DFT results

Formula, Case, Theory, Remark, Quadrupole coupling C_Q of ¹⁷O [MHz]
amorphous InGaZnO4 (cooled at 270 K/ps), "O atom (bonded to 2 Ga and 1 Zn; 2.54 Å from the defect) at interstitial H (charge -1; as a hydroxyl; nearest metals Zn at 2.5 Å, In at 2.7 Å, Ga at 2.9 Å, In at 3.0 Å and In at 3.0 Å)", HSE06 on r2SCAN geometries, "such values missed their lab check; a learned potential made the glass; it may ionize in a larger cell; metals trap two of the electrons, and in HSE06 such forms are almost never as stable as charge +1", 5.41